Calculated properties

low-cristobalite SiO$_2$(101) (single-silanol coverage: 4.9 nm⁻²), band of the antisymmetric W-F stretch of F bonded to W (mixed with the motion of the slab's own bonds; the higher in wavenumber of 2 such; 2 modes per cell) at the reacting site after the step O-SiMe3* + WF6 → O-WF5* + SiMe3F (earlier: SiMe3(NMe2) binds at O-H and loses NMe2 as HNMe2), A$_{cell}$ = 1.6 nm²
functional: PBEsol
remark: the product may have lower forms
mean length of the stretching bonds: 1.851 Å